First-principles data

At the r2SCAN meta-GGA level, triclinic RhBi7Si8O28 (P1) shows a formation energy of -2.20 eV/atom.
At the r2SCAN+rVV10 level, orthorhombic BiSb3O4Br4 (Amm2) shows a formation energy of -1.16 eV/atom.
According to r2SCAN meta-GGA, monoclinic HgCu2GeSe3S (Cm) has a formation energy of -0.32 eV/atom.
At the r2SCAN meta-GGA level, monoclinic Ca2P2S6 (P2_1/c) shows a formation energy of -1.25 eV/atom.
At the r2SCAN meta-GGA level, Fe8Zn (I4/mmm) shows a formation energy of 0.01 eV/atom.
At the r2SCAN+rVV10 level, trigonal Mg2SrSb2 (P-3m1) shows a formation energy of -0.93 eV/atom.
At the r2SCAN meta-GGA level, orthorhombic Nb3ScC4 (Cmmm) shows a formation energy of -0.73 eV/atom.
According to r2SCAN meta-GGA, monoclinic AuAgTeS3 (P2_1/m) has a formation energy of -0.08 eV/atom.
According to r2SCAN+rVV10, PdCd8In15Ge8As32 (I-4) has a formation energy of -0.21 eV/atom.
According to r2SCAN meta-GGA, tetragonal Ni5GeSi (P4/mmm) has a formation energy of -0.32 eV/atom.
At the r2SCAN meta-GGA level, tetragonal V4NaO8 (I4/m) shows a formation energy of -2.57 eV/atom.
According to r2SCAN+rVV10, orthorhombic SnZrSe4 (Imm2) has a formation energy of -0.95 eV/atom.
At the r2SCAN meta-GGA level, orthorhombic ZnLa2O4 (Pnma) shows a formation energy of -3.06 eV/atom.
At the r2SCAN meta-GGA level, L10 TiGa (P4/mmm) (no spin) shows a formation energy of -0.53 eV/atom.
According to r2SCAN meta-GGA, CaMg3Si4O12 (C2) has a formation energy of -3.12 eV/atom.
At the DFT (PBEsol) level, Ti2NbSi (Cmcm) shows a formation energy of -0.51 eV/atom.
According to HSE06 hybrid DFT, monoclinic Co16CdGe7O32 (Cm) has a formation energy of -1.56 eV/atom.
According to DFT (PBEsol), LiCrTi2N4 (Imma) has a formation energy of -1.27 eV/atom.
At the r2SCAN meta-GGA level, cubic MgAl2S4 (magnesium thioaluminate) (Fd-3m) shows a formation energy of -1.38 eV/atom.
According to r2SCAN meta-GGA, orthorhombic Zn3Sr4Ge (Pmm2) has a formation energy of -0.34 eV/atom.
According to r2SCAN meta-GGA, tetragonal Ga2AuTi (P4/mmm) has a formation energy of -0.42 eV/atom.
According to r2SCAN meta-GGA, Hg5Se4S (R3m) has a formation energy of -0.24 eV/atom.
At the r2SCANh level, monoclinic BiCu4Al3S8O32 (C2/m) shows a formation energy of -1.59 eV/atom.
At the r2SCAN meta-GGA level, rhombohedral NiPbSr3O6 (R-3c) shows a formation energy of -2.10 eV/atom.
At the r2SCAN meta-GGA level, hexagonal Ta5N6 (P6_3/mcm) shows a formation energy of -1.31 eV/atom.
At the r2SCAN meta-GGA level, orthorhombic CdPtSc (Cmcm) shows a formation energy of -0.88 eV/atom.
At the r2SCAN meta-GGA level, tetragonal Ra3GeO5 (I4/mcm) shows a formation energy of -2.61 eV/atom.
At the r2SCAN meta-GGA level, smithsonite (ZnCO3) (R-3c) shows a formation energy of -1.57 eV/atom. Measurements on it find a formation enthalpy of -195.5 kcal/mol, or -1.696 eV/atom (298 K).
According to r2SCAN+rVV10, SnNb2O6 (C2/c) has a formation energy of -2.64 eV/atom.
At the r2SCAN meta-GGA level, cubic Pd3AgS4 (Pm-3n) shows a formation energy of -0.26 eV/atom.
According to r2SCAN meta-GGA, monoclinic Y2Si4CN6 (P2_1/c) has a formation energy of -1.41 eV/atom.
At the r2SCAN meta-GGA level, tetragonal Cu3GeS4 (I-42m) shows a formation energy of -0.43 eV/atom.